Compound, Symmetry, Case, Theory, Remark, Result
"single N atom on free-standing monolayer hexagonal BN with a one-ring nanopore of six missing atoms, rimmed by 6 atoms each with one H", -, atom at the site where it lands, RPBE-D3(0) on r²SCAN+rVV10 geometries, -, net spin moment 1 μB
α-cristobalite SiO2(101) with 4.9 single silanols per nm², -, "gain peak (mostly the Si-O stretch of O bonded to Al and Si) in the infrared difference spectrum (after less before, reacting groups only, field normal to the surface, 20 cm-1 line width) of the step O-SiMe3* + Al2Me6 → O-Al2Me5* + SiMe4 (earlier: SiMe3(NMe2) binds at O-H and loses NMe2 as HNMe2), 1.6 nm² cell", r²SCAN+rVV10, such values missed their lab check in r2SCAN+rVV10; the product may have lower forms, harmonic wavenumber 1103 cm-1
(10-10) LaCl3 surface, -, "ligand transfer Cl* + HCOOH → HCOO* + HCl, which hands HCOO to a top La atom (originally bonded to 8 Cl), cell area 1.96 nm²", transition-state theory on RPBE//r²SCAN+rVV10, r2SCAN+rVV10 missed its lab check on barriers, "log10 of the rate of crossing the barrier in s⁻¹ (from the gas at 1 Torr, per free site, 150 °C) -7.2; log10 of the rate of crossing the barrier in s⁻¹ (from the gas at 1 Torr, per free site, 250 °C) -5.6; log10 of the rate of crossing the barrier in s⁻¹ (from the gas at 1 Torr, per free site, 350 °C) -4.5; log10 of the rate constant of crossing the barrier in s⁻¹ (from the adsorbed state, 150 °C) -0.7; log10 of the rate constant of crossing the barrier in s⁻¹ (from the adsorbed state, 250 °C) 1.9; log10 of the rate constant of crossing the barrier in s⁻¹ (from the adsorbed state, 350 °C) 3.6"
non-crystalline Ga-Zn oxide of metal composition Ga:Zn = 1:5, -, "Zn atom (neighbours O at 1.92 and 2.05 Å; H at 1.77 Å; nearest metal Zn at 2.35 Å; 1.53 Å from the defect) at an O vacancy with one H 2.6 Å away (charge -1; as H on metal; the missing O was bonded to 1 Ga and 2 Zn; the metals nearest to the vacant site are Zn at 1.4 Å, Zn at 1.5 Å, Zn at 1.8 Å, Ga at 2.5 Å and Zn at 2.9 Å)", r2SCAN, "such values missed their lab check; a learned potential made the glass; it may ionize in a larger cell; metals trap two of the electrons, and in HSE06 such forms are almost never as stable as charge +1; the sign means little, as η is near 1", quadrupole coupling C_Q of ⁶⁷Zn -19.5 MHz; field-gradient asymmetry η 0.92
second transition state in the aqueous cleavage of the Si-Si bond of SiF3-SiF3 (a cluster model of silicon) by OH⁻, -, "3 further explicit waters, etchant at 1 mol/L, associative path; at this point: Si-Si breaks", ωB97M-V/SMD//B3LYP-D4, -, Si-Si Wiberg bond order (bond to the leaving group) 0.18; intrinsic atomic orbital charge on the central Si 2.04 e; intrinsic atomic orbital charge on the leaving Si 1.04 e
Pd interstitial in a-NbN, -, "initial guess: largest voids, structure relaxed, mean across sites", RPBE on r²SCAN geometries, not checked against measurements; a learned potential made the glass; the glass settled further at some sites, solution energy (against bulk Pd) 0.70 eV
reaction MoH2Cp2* → MoH2(cyclo[CCHCHCHCH])(Cp)* + H* on Mo(321) precovered with 6.6 CO per nm², -, A = 1.67 nm², rev-vdW-DF2, "this method missed its lab check on clean surfaces' barriers; an adsorbate's ring lies on the surface, and has nearly left its metal; the barrier may be too low, as DFT didn't follow the whole path; DFT didn't follow the whole path", activation barrier from the adsorbed reactant 0.46 eV
boron nitride (BN), F-43m, "H_i center, spin magnetic moments of 1 and 0 μB in charge states 0 and -1, respectively, metastable in charge state -1", HISS, such values missed their lab check, emission width at 0 K (hole capture at charge -1) 0.85 eV
2H-tungsten diselenide, P6_3/mmc, "V_Se-N_Se pair, 2H polytype, at the measured lattice, charge +1, C3v symmetry, local vibrational mode: the highest of 2, 2-fold degenerate", r2SCAN, -, share of the mode's kinetic energy (on the defect's N) 0.96
glassy InGaZnO4, -, "reaction In-O + NH3 → In-NH2 + H-O of one molecule with one In-O bond, one typical site: 2.14 Å bond, attacked In with 6 O neighbors, leaving O with 1 Ga and 2 In neighbors, angles to the bond 120° and 131°", r²SCAN+rVV10, "a learned potential made the glass; other bonds change too; rough, as the saddle's unstable mode wasn't resolved", zero-point correction to the transition-state energy (relative to the free gas and the empty glass) 0.05 eV
"hydroxylated monoclinic HfO2(001), with 7.6 bridging OH per nm²", -, "F atom (bonded to Mo, and to Hf of the surface) of intact adsorbed MoF6, coverage 0.95 per nm²", PBEsol ΔSCF on r²SCAN+rVV10 geometries, "its lab check passed, but had no case like this; at best metastable, as a reacted form is lower", "core-level F 1s binding energy (from the vacuum level of the adsorbate-free surface, calibrated to one measured line) 689.99 eV"
bare α-Al2O3 (1-102) substrate, -, "intact adsorbed acetic acid, areal coverage of 0.82 per square nanometer", r²SCAN on r²SCAN+rVV10 geometries, "at best metastable, as a reacted form is lower", shift of the vacuum level by the adsorbate (relative to the adsorbate-free surface) -0.21 eV
"bismuth-doped diamond (Fd-3m, 0.781% of C sites substituted, 1.4×10²¹ cm⁻³)", -, "periodic neutral impurities, r2SCAN lattice of the undoped host, spin-orbit coupling neglected", LAK on r²SCAN geometries, not checked against measurements; its carriers are neither clearly free nor bound, magnetic moment per dopant 0.30 μB; magnetic moment on Bi 0.06 μB; magnetic moment on Bi's neighbors 0.10 μB
the reaction CH3CHCHCH2* → CH2CHCHCH2* + H* on Rh(100), -, -, rev-vdW-DF2, not checked against measurements, reaction energy (each species adsorbed separately) -0.43 eV
titanium aluminum nitride TiAlN2, I4_1/amd, "phosphorus trapped by the titanium vacancy, P coordinated to 3 N, one Al atom shifted from its own site onto the Ti sublattice", r²SCAN+rVV10 on rescaled r²SCAN geometries, "not checked against measurements; the small cell strains the interstitial, raising its energy; the lone vacancy reconstructs, with one Al atom moved from its own site to a site of Ti", "binding energy of interstitial P to the vacancy (positive if they attract, without zero-point energy) 3.67 eV; binding energy of interstitial P to the vacancy (positive if they attract, with zero-point energy from r2SCAN) 3.69 eV"
aluminum nitride (AlN), -, "Zn_Al-Be_Al pair, charge -1, spin 1/2, about Cs symmetry, nucleus: Al with 4 N at 1.87 to 1.90 Å, 1.9 Å from the atom with the most spin, mean of 2 alike", HSE06, the isotropic part lacks core polarization, isotropic ²⁷Al hyperfine coupling a -25.6 MHz; axial ²⁷Al hyperfine coupling b (A∥ = a + 2b) 0.92 MHz
gallium(III) phosphide (GaP), -, "Ga_P center, charge +1, spin 3/2, about Td symmetry, nucleus: Ga with 4 P at 2.35 to 2.37 Å, 5.97 Å from the atom with the most spin, mean of 12 alike", DD-PBE0 on HSE06 geometries, the ground state is unsure, net spin on the atom (in its Voronoi cell) 0.018 electrons
Ru2Al3, I4/mmm, "He trapped at a vacancy of Al, the lowest of the inequivalent Al sites", PBEsol on rescaled r²SCAN geometries, not checked against measurements, log10 of the vacancies per host atom needed to trap half of the He (100 °C) -34.6; log10 of the vacancies per host atom needed to trap half of the He (400 °C) -19.5; log10 of the vacancies per host atom needed to trap half of the He (800 °C) -12.4
4H-silicon carbide, -, "H_i-P_C pair, C k-site, spin moment 0 μB at q = +2, 1 μB at q = +1, not the ground-state structure at q = +1 but a metastable one", r2SCAN, one charge is never the lowest (negative U); it has rearranged away from the named sites; the pair isn't bound at some charges; this method missed its lab check, transition level above valence band (+2/+1) 2.17 eV; transition level below conduction band (+2/+1) 0.44 eV
hafnium orthosilicate (HfSiO4), I4_1/amd, "Si_Hf-La_Hf pair, charge -2, spin 1/2, about C1 symmetry, nucleus: O with 1 Si at 1.63 Å and 1 Hf at 2.09 Å, 2.2 Å from the atom with the most spin", r²SCAN on HSE06 geometries, in a test radical the isotropic part was over 25% off the all-electron value, isotropic ¹⁷O hyperfine coupling a -46.8 MHz; axial ¹⁷O hyperfine coupling b (A∥ = a + 2b) -8.12 MHz
"shorted PbTiO3-based FeCAP (P4mm phase, (001) orientation) with Au(001) electrodes", -, "film thickness 17 cation layers, ending in PbO, Au (fcc) electrodes matched to the film's in-plane lattice, ideal abrupt monodomain model", LDA on r²SCAN+rVV10 geometries, the same calculation in HSE06 missed its lab check; the electrode is strained by up to 5.7%; a band edge may be pinned at the Fermi level, electron barrier (interface that the polarization points away from) 1.26 eV; electron barrier (interface that the polarization points toward) 0.25 eV; hole barrier (interface that the polarization points away from) 0.31 eV; hole barrier (interface that the polarization points toward) 1.33 eV
non-crystalline In-Ga oxide of metal composition In:Ga = 1:1, -, "Ga atom (neighbours O at 1.81, 1.82 and 1.83 Å; H at 1.74 Å; nearest metal Ga at 2.90 Å; 1.74 Å from the defect) at an O vacancy holding one H (charge +1; as H on metal; the missing O was bonded to 1 In and 2 Ga; nearest metals Ga at 1.9 Å, Ga at 1.9 Å, In at 2.4 Å, In at 3.4 Å and Ga at 3.5 Å)", HSE06 ΔSCF on r²SCAN geometries, "not checked against measurements; a learned potential made the glass; without the cell's charged background, about 0.2 eV higher per unit of positive charge", core-level Ga 2p binding-energy shift (relative to its element's mean in the defect-free film) 0.45 eV
elementary step TiF4* → TiF3* + F* on the Al-terminated (110) surface of Al3Ti at a preadsorbed Al coverage of 17.1 nm⁻², -, A = 1.4 nm², harmonic transition-state theory on rev-vdW-DF2, "this method missed its lab check on clean surfaces' barriers; a structure isn't fully relaxed; DFT didn't follow the whole path; may be too fast, as any rise to the separated fragments isn't counted", log10 of the forward rate constant in s⁻¹ (200 °C) 11.4; log10 of the forward rate constant in s⁻¹ (300 °C) 11.6; log10 of the forward rate constant in s⁻¹ (400 °C) 11.7; log10 of the reaction probability per collision from the gas (300 °C) -0.5
non-crystalline Ga-Zn oxide of metal composition Ga:Zn = 2:1, -, "Ga atom (with a share of the trapped electrons; neighbours O at 1.91, 1.92 and 1.94 Å; nearest metal Ga at 2.51 Å; 1.6 Å from the defect) at an O vacancy (charge 0; the missing O was bonded to 2 Ga and 1 Zn; nearest metals Ga at 1.5 Å, Ga at 1.6 Å, Zn at 3.3 Å, Ga at 3.3 Å and Ga at 3.5 Å)", LAK on r²SCAN geometries, such values missed their lab check; a learned potential made the glass, quadrupole coupling C_Q of ⁷¹Ga -19.6 MHz; field-gradient asymmetry η 0.25